According to GGA-PBEsol, Ce5Si3 (I4/mcm) has a lattice constant a of 7.636 angstrom and a length of lattice vector c of 12.57 angstrom. Experimentally, it has a = 7.89, c = 13.77 Å.